We ran r2SCAN+rVV10 on a surface Ti atom (bonded to 5 N, and to O of the adsorbate; 0.1 Å below the adsorbate-free surface's top heavy atom) beside intact adsorbed iPrOH on bare TiN(100) (coverage 0.86 per nm²) and found that its length of the shortest titanium–nitrogen bond is 2.06 angstrom, its d_max(Ti–N) is 2.15 angstrom and its interatomic distance of the Ti-O bond (substrate to adsorbate) is 2.28 angstrom.